Computed values

| Formula | Space group | System | Method | Remark | Result |
|---|---|---|---|---|---|
| Br + Y system (two neutral atoms in free space) | - | lowest-energy state found, zero impact parameter, as a function of c.m. collision energy | scalar-relativistic MP2 | not checked against measurements; less sure, as one determinant describes the pair poorly | distance of closest approach (at 100 eV) 1.152 Å |
| aqueous cleavage of the Ge-H bond of GeH(GeH3)2-H (a cluster model of germanium) by water (helped by ethylenediamine) | - | extra explicit waters: 3, etchant: 1 M, mechanism: direct (no adduct), path: alternative to the lowest found | ωB97M-V/C-PCM//B3LYP-D4 | this method missed its lab check; ωB97M-V's barriers for Ge and SiGe are far above those from measured etch rates | Gibbs energy barrier at 25 °C (largest rise from the reactants or any minimum reached first) 164.6 kJ/mol |
| aqueous cleavage of the Si-Si bond of SiH2-SiH2 in the ring SiH2(SiH2)4 (a cluster model of amorphous silicon) by F⁻ | - | associative attack at 1 molar etchant, with 3 more water molecules included explicitly | DLPNO-CCSD(T)/CBS//B3LYP-D4 plus ωB97M-V/SMD solvation | this method missed its lab check; the change with temperature is unreliable | log10 of the Eyring rate per bond in s⁻¹ (80 °C, 1 mol/L of etchant) -2.9 |
| amorphous In-Ga-Zn oxide (In:Ga:Zn = 1:3:6) | - | O atom (bonded to 1 Ga and 3 Zn at 1.90 to 2.10 Å), defect-free, quenched sample 4 | r2SCAN with semicore states | such values missed their lab check; a learned potential made the glass | quadrupole coupling C_Q of ¹⁷O 3.01 MHz |
| gas-phase reaction Si(nBu)(OMe)3 → Si(OMe)3 + nBu | - | - | r2SCAN-D4//PBE0-D3(BJ) | - | bond dissociation enthalpy at 298 K 355.4 kJ/mol |
| V_O near the a-Al2O3/a-InGa3Zn2O8 interface | - | 2.6 Å into the amorphous InGa3Zn2O8 from interface 1, total charge +1, reaction: H in the O vacancy → the vacancy + H on a nearby anion | r2SCAN | one path at one site in one model; not checked against measurements | forward barrier 0.90 eV |
| amorphous In-Ga mixed oxide with a molar In-to-Ga ratio of 3:1 | - | O atom (bonded to 2 In and 1 Ga; 3.13 Å from the defect) at interstitial H (charge -1; as H on metal; nearest metals In at 1.8 Å, In at 2.0 Å, Ga at 2.8 Å, In at 3.0 Å and Ga at 3.1 Å) | r2SCAN | such values missed their lab check; a learned potential made the glass; usually not the lowest form at this charge | quadrupole coupling C_Q of ¹⁷O 5.58 MHz; field-gradient asymmetry η 0.39 |
| the gas-phase reaction Al(CH3)F2 → Al(CH3)F + F | - | - | a collision-limit estimate on CCSD(T)//PBE0-D3(BJ) with Lindemann falloff | not checked against measurements | log10 of an upper bound on the rate constant in s⁻¹ (300 °C, in 100 Pa of N2) -43.2 |
| a free-standing (001) film of 6 cation layers cut from monoclinic (P21/c) ZrO2 | - | 2×1 cell, bare | PBEsol on r2SCAN+rVV10 geometries | not checked against measurements | surface energy (mean of both faces) 1.5 J/m²; energy relative to the bulk monoclinic (P21/c) phase 416.9 meV per cation; magnitude of the difference between its faces' vacuum levels 0.00 eV |
| low quartz (silicon dioxide) | - | Re atom occupying a Si lattice site, spin magnetic moments of 4 and 3 μB in charge states -1 and -2, respectively, metastable in charge state -1 | r2SCAN | a lower electronic state was found; such energies were too low in their lab check | vertical photoionization energy (electron release from charge -2) 4.19 eV; vertical emission energy if radiative (hole capture at charge -2) 2.41 eV |
| monoclinic hafnium dioxide | No. 14 | pair made of a C atom occupying an O lattice site and a Zr atom occupying a Hf lattice site, charge -2, on the O site with 4 Hf at 2.14 to 2.25 Å, atom: Zr with 6 O at 2.09 to 2.29 Å and 1 C at 2.10 Å, part of the defect | r2SCAN ΔSCF | such values missed their lab check, which had only other elements | initial-state part of the Zr 3d shift (relative to Zr on Hf's site at charge 0) -1.33 eV |
| EtOH adsorbed on Si(100)-(2×1), with one NH2 and one H on each dimer, and every NH2 on the same side of the row | - | coverage 0.85 × 10¹⁴ cm⁻², molecular state | r2SCAN+rVV10 | - | deformation energy of the surface 0.05 eV; deformation energy of the adsorbate 0.04 eV; interaction energy of the deformed adsorbate and surface -0.73 eV; nonlocal dispersion term of the adsorption energy -0.18 eV |
| bare W(110) versus methylated amorphous SiO2 (a model of SiOCH), with 2.8 Si-CH3 and 1.4 OH per nm² | - | initial uptake of tetrakis(dimethylamido)hafnium after the inhibitor 3-hexyne (100 Pa; a layer with a one-molecule gap in each cell wherever it stays), precursor partial pressure 10 Pa | transition-state theory on optB88-vdW//r2SCAN+rVV10 (no better than guessing on published processes) | r2SCAN+rVV10 missed its lab check on sticking probabilities; first steps on ideal surfaces, not a film's selectivity; one patch of a glass that a learned potential made; the slab may have a lower form; this approach missed its lab check on selectivity; uptake on SiOCH may be too high; uptake on W(110) is rough | log10 of the uptake rate on W(110) over that on SiOCH (150 °C) -7.8; log10 of the uptake rate on W(110) over that on SiOCH (250 °C) -8.4; log10 of the uptake rate on W(110) over that on SiOCH (350 °C) -8.7 |
| clean NiAl(110) slab | - | O atom (in OH; bonded to H, and to 2 Al and Ni of the surface; one of 2 alike) of reacted H2O2 (split into 2 × OH (on Al and Ni)), coverage 1.08 × 10¹⁴ cm⁻² | PBEsol ΔSCF on r2SCAN+rVV10 geometries | not checked against measurements; other products may be lower | core-level O 1s binding-energy shift (relative to O bonded to H and O in gaseous H2O2, after adding the adsorbate-free surface's work function) -3.48 eV |
| TaBr4 surface species on an Al3Ta(110) slab with aluminum termination | - | - | detailed balance with unit sticking on optB88-vdW//rev-vdW-DF2 | the same calculation in rev-vdW-DF2 missed its lab check on binding energies | log10 of the desorption rate constant in s⁻¹ (200 °C) -16.5; log10 of the desorption rate constant in s⁻¹ (300 °C) -10.5; log10 of the desorption rate constant in s⁻¹ (400 °C) -6.2 |
| amorphous SiOC (9 at.% C, no H, modeled as Si42C10O64) | - | reaction Si-C + H2O → Si-OH + H-C of one molecule with one Si-C bond, for a single site chosen for its low-energy transition state, bond length 2.05 Å, the Si under attack bound to 2 O and 2 C and the departing C to 4 Si, Si–C–Si angles to the bond 100°, 101° and 113° | rev-vdW-DF2 on r2SCAN+rVV10 geometries | the same calculation in r2SCAN+rVV10 missed its lab check on reaction energies; the glass is a bond-switching model | reaction energy (from the free gas and the empty glass, negative if favourable) -0.83 eV |
| amorphous TiO2 with 4.1 OH per nm² | - | reaction MoCl5 → MoCl4* + Cl* at a full inhibitor layer of bis(dimethylamino)dimethylsilane (bound by SiMe2(NMe2)2 + H* → SiC4H12N* + C2H7N; 2.0 per nm²), 1.46 nm² cell | r2SCAN+rVV10 | not checked against measurements; one patch of a glass that a learned potential made | transition-state energy (relative to the separated reactants) -0.64 eV; shift of the transition-state energy by the inhibitor (inhibited less uninhibited surface, each at its best site) 0.77 eV |
| an isolated pair of neutral Ti and Sn atoms | - | lowest electronic state found, head-on collision, by centre-of-mass energy | scalar-relativistic r2SCAN | not checked against measurements; r2SCAN's free Ti atom has a configuration that isn't the lowest in CCSD(T) | distance of closest approach (at 1 eV) 2.019 Å; distance of closest approach (at 3 eV) 1.892 Å; distance of closest approach (at 10 eV) 1.663 Å; distance of closest approach (at 30 eV) 1.411 Å; distance of closest approach (at 100 eV) 1.117 Å |
| nucleophilic attack by F⁻(aq) on the SiON model cluster Si(NHSiH3)(OSiH3)(OH)-NHSiH3 with rupture of the Si–N bond | - | associative attack at 1 molar etchant, with 3 more water molecules included explicitly | ωB97M-V/SMD//B3LYP-D4 | this method missed its lab check; ωB97M-V's Si-N barriers are far below those from measured etch rates | gas-phase electronic part of the Gibbs energy barrier at 25 °C -79.2 kJ/mol; continuum solvation part of the Gibbs energy barrier at 25 °C 67.0 kJ/mol; zero-point part of the Gibbs energy barrier at 25 °C 10.4 kJ/mol; thermal enthalpy part of the Gibbs energy barrier at 25 °C -9.0 kJ/mol; entropic (-TΔS) part of the Gibbs energy barrier at 25 °C 78.0 kJ/mol |
| H interstitial in amorphous In-Ga-Zn-O (In:Ga:Zn = 3:2:1) | - | number of atoms: 174, sample index: 3 | r2SCAN + transition-state theory | a learned potential made the glass; the activation energy is too high, to judge by measurements | activation energy of the defect's diffusivity (charge +1, 100 to 400 °C) 1.40 eV; log10 of the diffusivity's Arrhenius prefactor in cm²/s (charge +1, 100 to 400 °C) 0.1 |
| O at an interstitial site in low-density amorphous InGaZnO4, ρ = 4.75 g cm⁻³ | - | at a site where it rests at charge 0 as a peroxide ion, with O bonded to Zn at 1.95 Å, In at 2.15 Å, and O bonded to Zn at 2.12 Å, In at 2.29 Å, In at 2.31 Å | r2SCAN | a learned potential made the glass; not checked against measurements, and a related check on crystals missed; a single hole may be bound too weakly; one site in one model | effective correlation energy U -0.23 eV |
| carbon-depositing step CH3C* → CH3* + C* on silicon-terminated Mo5Si3(110) | - | - | r2SCAN+rVV10//rev-vdW-DF2 | not checked against measurements | reaction energy (each species adsorbed separately) 0.83 eV |
| solid C2H8Br2Si2 (SMILES Br[SiH2]CC[SiH2]Br) | - | molecular lattice, primitive orthorhombic, sp. gr. Pbca, Z = 4 | rev-vdW-DF2 | - | mean Si-Br bond length 2.276 Å; mean Si-C bond length 1.875 Å; shortest intermolecular Br-Si contact 3.65 Å; shortest intermolecular Br-H contact 3.11 Å; shortest intermolecular Br-Br contact 3.80 Å |
| Yb-doped antipolar orthorhombic Pbca Hf0.5Zr0.5O2 with 12.5% Yb on the cation sites and 3.12% charge-compensating O vacancies on the O sites | - | relaxed lattice parameters and positions (zero stress), one Hf14Zr14Yb4O62 SQS, no configurational averaging | r2SCAN+rVV10 | not checked against measurements | energy relative to the polar Pca21 phase -2.7 meV per formula unit |
| O at the Σ13 (320)[001] symmetric tilt grain boundary in fcc Cu | - | most stable site, one solute atom per 0.69 nm² | r2SCAN | - | shortest O-Cu distance from the solute 2.03 Å; Bader charge of the O solute -1.14 e; Voronoi volume of the O solute 9.1 Å³ |
| N migration at Pt(111) (toward the bulk) | - | 2.1 N atoms per nm², from the lowest-energy adsorption site to the lowest-energy subsurface site at depth ≤ 2.15 Å | RPBE on rescaled rev-vdW-DF2 geometries | - | overall barrier (without zero-point energy) 0.86 eV |
| amorphous organosilicate dielectric (SiCOH) averaging 0.67 methyl groups per silicon atom (simulated as Si27C18O45H54) | - | reaction Si-CH3 + NH3 → Si-NH2 + CH4 of one molecule with one Si-CH3 bond, pre-reaction complex at one representative 1.84 Å Si–C bond, attacked Si coordinated by 3 O and 1 C, leaving C by 3 H and 1 Si at 109°, 111° and 113° to that bond | r2SCAN+rVV10 | the glass is a bond-switching model | distance from the attacked Si to the leaving C 1.83 Å; distance from the attacked Si to the molecule's N 3.63 Å; distance from the molecule's N to the transferred H 1.02 Å; distance from the leaving C to the transferred H 3.25 Å |
| In–As bond oxidation in In(OH)2(H2O)-AsH2 (InAs cluster model) by aqueous Br2 | - | 1 M etchant, +3 explicit H2O, multi-step oxidation | ωB97M-V/SMD//B3LYP-D4 | this method missed its lab check; another path, with a much lower barrier, may be taken instead; rough, as its top isn't a saddle; the metal has fewer neighbors than in many solids, so may react far more easily than its film; the metal may hold too few waters; ωB97M-V's barriers on metals are below measured ones | Gibbs energy barrier at 25 °C (largest rise from the reactants or any minimum reached first) 12.4 kJ/mol; log10 of the Eyring rate per bond in s⁻¹ (25 °C, 1 mol/L of etchant) 10.6 |
| HF + SiH(OH)(PH2)(SiH3) → SiF(OH)(PH2)(SiH3) + H2 (in water) | - | purely implicit solvation in pure water, undissociated molecules at 1 M | ωB97M-V/C-PCM//B3LYP-D4 | checked against only a few measurements | Gibbs energy of reaction at 25 °C -118.9 kJ/mol |
| an O vacancy with added 2 H near the interface of amorphous HfO2 on amorphous In3GaZn2O8 | - | 0.5 Å into the amorphous In3GaZn2O8 from interface 1 | r2SCAN | one site in one model; a lower structure may be missing; the passivant doesn't stay bonded at the defect; a nearby site is lower; a lower state of another sort isn't counted; includes a wider rearrangement of the stack; not checked against measurements | binding energy (positive if bound) relative to 2 separate atoms of interstitial H 6.3 Å into the amorphous In3GaZn2O8 (Fermi level at the VBM of amorphous In3GaZn2O8) -1.30 eV |
| oxidation of the Ge–Ge bond in the Ge model cluster GeH2(GeH3)-GeH3 by aqueous H2SO5 | - | 3 more explicit waters, c(etchant) = 1 mol/L, etchant preassembled, oxidation in one step | ωB97M-V/C-PCM//B3LYP-D4 | this method missed its lab check; the change with temperature is unreliable; B3LYP-D4 and ωB97M-V disagree, so the saddle may be misplaced; probably too high, as this functional overestimates saddles with a long O-O bond; ωB97M-V's barriers for Ge and SiGe are far above those from measured etch rates | log10 of the Eyring rate per bond in s⁻¹ (80 °C, 1 mol/L of preassociated etchant) -12.8; log10 of the Eyring rate per bond in s⁻¹ (130 °C, 1 mol/L of preassociated etchant) -10.6 |
| aqueous cleavage of the Ti-N bond of Ti(OH)3-NHTi(OH)3 (a cluster model of the oxidised surface of a nitride of Ti) by oxalic acid | - | plus 3 explicit H2O, etchant conc. 1 M, route beginning with attachment of the incoming group to the metal | ωB97M-V/SMD//B3LYP-D4 | this method missed its lab check; rough, as its top isn't a saddle; the metal has fewer neighbors than in many solids, so may react far more easily than its film; the metal may hold too few waters; ωB97M-V's barriers on metals are below measured ones; forms with a further bridge, which can be much lower, were left out | gas-phase electronic part of the Gibbs energy barrier at 25 °C 154.4 kJ/mol; continuum solvation part of the Gibbs energy barrier at 25 °C -58.5 kJ/mol; zero-point part of the Gibbs energy barrier at 25 °C -15.5 kJ/mol; thermal enthalpy part of the Gibbs energy barrier at 25 °C 2.1 kJ/mol; entropic (-TΔS) part of the Gibbs energy barrier at 25 °C -9.0 kJ/mol |